Computed values

We ran r2SCAN+rVV10 on NiCp2 adsorbed on hydroxylated monoclinic HfO2(-111), with 2.3 terminal OH and 2.3 bridging OH per nm² (coverage 0.76 per nm², intact) and found that its E$_{def}$(surface) is 0.16 eV, its energy cost of distorting the adsorbate from its free geometry to its adsorbed geometry is 0.03 eV, its interaction energy of the deformed adsorbate and surface is -1.11 eV and its nonlocal dispersion component of E$_{ads}$ is -0.48 eV.
When XeF$_2$ on amorphous SiO$_2$ with 4.1 OH/nm² (undissociated, 0.69 molecules/nm²) is calculated with r2SCAN+rVV10 (remark: one small patch, and a learned potential made the glass; the surface is metastable, as it has a lower form; at best metastable, as a reacted form is lower in r2SCAN+rVV10), the E$_{def}$(surface) is 0.06 eV, the energy cost of distorting the adsorbate from its free geometry to its adsorbed geometry is 0.02 eV, the interaction energy of the deformed adsorbate and surface is -0.77 eV, the nonlocal dispersion component of E$_{ads}$ is -0.26 eV, the zero-point energy change upon adsorption (ΔZPE) is 0.02 eV and the ω$_{max}$ of the adsorbate (harmonic) is 546 cm^-1.
We ran r2SCAN+rVV10 on CH$_3$F/fluorinated α-Al$_2$O$_3$(0001) (15.3 bridging F nm⁻²) (undissociated, 0.73 molecules/nm²) and found that its E$_{def}$(surface) is 0.01 eV, its energy cost of distorting the adsorbate from its free geometry to its adsorbed geometry is 0.00 eV, its interaction energy of the deformed adsorbate and surface is -0.22 eV, its nonlocal dispersion component of E$_{ads}$ is -0.11 eV, its zero-point energy change upon adsorption (ΔZPE) is 0.03 eV and its ω$_{max}$ of the adsorbate (harmonic) is 3120 cm^-1.
When NH3 adsorbed on W(110), with half a layer of O in threefold hollows (2×1) (coverage 0.88 per nm², intact) is calculated with r2SCAN+rVV10, the E$_{def}$(surface) is 0.26 eV, the energy cost of distorting the adsorbate from its free geometry to its adsorbed geometry is 0.01 eV, the interaction energy of the deformed adsorbate and surface is -1.47 eV, the nonlocal dispersion component of E$_{ads}$ is -0.19 eV, the zero-point energy change upon adsorption (ΔZPE) is 0.13 eV and the ω$_{max}$ of the adsorbate (harmonic) is 3540 cm^-1.
When PH$_3$ on a Si(100)-(2×1) slab whose dimers each hold one OH and one H, with all OH on the same side of the row (undissociated, 0.85 molecules/nm²) is calculated with r2SCAN+rVV10, the E$_{def}$(surface) is 0.06 eV, the energy cost of distorting the adsorbate from its free geometry to its adsorbed geometry is 0.01 eV, the interaction energy of the deformed adsorbate and surface is -0.39 eV, the nonlocal dispersion component of E$_{ads}$ is -0.13 eV, the zero-point energy change upon adsorption (ΔZPE) is 0.05 eV and the ω$_{max}$ of the adsorbate (harmonic) is 2447 cm^-1.
We ran r2SCAN+rVV10 on ZrCl4 adsorbed on fluorinated rutile TiO2(110), with 5.2 terminal F and 5.2 bridging F per nm² (coverage 0.87 per nm², intact) (remark: the surface is metastable, as it has a lower form) and found that its E$_{def}$(surface) is 1.98 eV, its energy cost of distorting the adsorbate from its free geometry to its adsorbed geometry is 1.47 eV, its interaction energy of the deformed adsorbate and surface is -4.16 eV, its nonlocal dispersion component of E$_{ads}$ is -0.47 eV, its zero-point energy change upon adsorption (ΔZPE) is 0.03 eV and its ω$_{max}$ of the adsorbate (harmonic) is 397 cm^-1.
We ran r2SCAN+rVV10 on CrO2Cl2 adsorbed on bare Cu(111) (coverage 1.14 per nm², intact) and found that its E$_{def}$(surface) is 0.14 eV, its energy cost of distorting the adsorbate from its free geometry to its adsorbed geometry is 1.98 eV, its interaction energy of the deformed adsorbate and surface is -5.06 eV, its nonlocal dispersion component of E$_{ads}$ is -0.51 eV, its zero-point energy change upon adsorption (ΔZPE) is -0.03 eV and its ω$_{max}$ of the adsorbate (harmonic) is 1059 cm^-1.
When NEt3 adsorbed on Ru(0001), with a full layer of H in fcc hollows (coverage 0.99 per nm², intact) is calculated with r2SCAN+rVV10 (remark: at best metastable, as a reacted form is lower in r2SCAN+rVV10), the E$_{def}$(surface) is 0.01 eV, the energy cost of distorting the adsorbate from its free geometry to its adsorbed geometry is 0.09 eV, the interaction energy of the deformed adsorbate and surface is -0.78 eV and the nonlocal dispersion component of E$_{ads}$ is -0.55 eV.
When acetylacetone (enol) adsorbed on TiN(111), with a full layer of O in the places of the next N, and H on one O in three (undissociated, 1.08 molecules/nm²) is calculated with r2SCAN+rVV10 (remark: an idealized termination), the E$_{def}$(surface) is 0.07 eV, the energy cost of distorting the adsorbate from its free geometry to its adsorbed geometry is 0.03 eV, the interaction energy of the deformed adsorbate and surface is -1.14 eV and the nonlocal dispersion component of E$_{ads}$ is -0.45 eV.
When HCOOH on θ-TaN(0001) with a full NH layer in place of the next N layer (undissociated, 1.12 molecules/nm²) is calculated with r2SCAN+rVV10 (remark: an idealized termination), the E$_{def}$(surface) is 0.12 eV, the energy cost of distorting the adsorbate from its free geometry to its adsorbed geometry is 0.04 eV, the interaction energy of the deformed adsorbate and surface is -0.70 eV, the nonlocal dispersion component of E$_{ads}$ is -0.19 eV, the zero-point energy change upon adsorption (ΔZPE) is 0.02 eV and the ω$_{max}$ of the adsorbate (harmonic) is 3211 cm^-1.
When CH3F adsorbed on Si0.5Ge0.5(100)-(2×1), with one H on each dimer atom (coverage 0.82 per nm², intact) is calculated with r2SCAN+rVV10 (remark: one random arrangement of the alloy), the E$_{def}$(surface) is 0.00 eV, the energy cost of distorting the adsorbate from its free geometry to its adsorbed geometry is 0.00 eV, the interaction energy of the deformed adsorbate and surface is -0.25 eV, the nonlocal dispersion component of E$_{ads}$ is -0.14 eV, the zero-point energy change upon adsorption (ΔZPE) is 0.02 eV and the ω$_{max}$ of the adsorbate (harmonic) is 3122 cm^-1.
We ran r2SCAN+rVV10 on InMe3 adsorbed on bare α-MoO3(010) (undissociated, 0.77 molecules/nm²) (remark: the gap nearly closes, so it's sensitive to the cell and method; at best metastable, as a reacted form is lower in r2SCAN+rVV10) and found that its E$_{def}$(surface) is 0.05 eV, its energy cost of distorting the adsorbate from its free geometry to its adsorbed geometry is 0.06 eV, its interaction energy of the deformed adsorbate and surface is -0.75 eV and its nonlocal dispersion component of E$_{ads}$ is -0.33 eV.